First-principles data

We ran RPBE//rev-vdW-DF2 on SiHCl3 adsorbed on the Cp-precovered, Ni/Si-terminated NiSi(111) surface (1.9 Cp/nm²) (A = 1.54 nm²) (remark: the same calculation in rev-vdW-DF2 missed its lab check on clean surfaces; the clean surface's cell may differ in width) and found that its adsorption energy relative to that on the clean surface (positive = destabilized) is -0.07 eV.

When NH2 on the Ir(211) surface at a hexafluoroacetylacetonate precoverage of 1.6 nm⁻² (1.82 nm² cell, hfac: hexafluoroacetylacetonate) is calculated with optB88-vdW//rev-vdW-DF2 (remark: the same calculation in rev-vdW-DF2 missed its lab check on clean surfaces; the clean surface's cell may differ in width), the adsorption energy relative to that on the clean surface (positive = destabilized) is -0.09 eV.